First-principles data

Formula	Space group	System	Theory	Result
wurtzite CdS	-	+4.5% equibiaxial strain in (0001)	PET-MAD-S 1.6+D3(BJ) (machine-learned potential)	E_strain 26.72 meV per atom; average in-plane normal stress (+ tensile, − compressive) 3.707 GPa
K₂BaMo₂O₈	R3̄m	uniaxial strain ∥ [11̄00]: -1%	MACE-MPA-0+D3(BJ) (machine-learned potential)	E_strain 0.168 meV per atom; stress along the uniaxial loading direction (positive for tension) -0.300 GPa